1. Pt₂MgGa₂ (space group Cm, no. 8): RPA@r2SCAN mixing energy relative to Pt₂Mg₃ and Pt₂Ga₃ in the P3̄m1 structure -48.23 meV/atom